DFT results

[DFT (r2SCAN)] strontium rhodium tin antimonide (SrRh2SnSb) (No. 129): average Bader volume of Sr = 18.8 Å³, average Bader volume of Rh = 23.1 Å³, average Bader volume of Sn = 22.9 Å³, average Bader volume of Sb = 23.3 Å³
[DFT (r2SCAN)] lanthanum gold arsenide (LaAuAs) (No. 194): average Bader volume of La = 21.9 Å³, average Bader volume of Au = 24.8 Å³, average Bader volume of As = 25.7 Å³